Simulation summary

Task: estimate the RPBE ΔSCF on r²SCAN+rVV10 geometries result for a surface Mo atom (bonded to 10 Mo, and to N of the adsorbate; 0.2 Å above the adsorbate-free surface's top heavy atom; one of 3 alike) beside intact adsorbed W(NtBu)2(NMe2)2 on uncovered (110) face of molybdenum (adsorbed at a surface density of 0.65 × 10¹⁴ per cm²) (remark: its lab check passed, but had no case like this; partly dissociated, with a bond stretched by over 18%; at best metastable, as a reacted form is lower).
Answer: binding energy of the Mo 3d5/2 photoemission line (zero at the Fermi level, calibrated using one measured line) 227.84 eV and molybdenum 3d5/2 core-electron binding energy shift (ΔCEBE) from the same level in the substrate -0.05 eV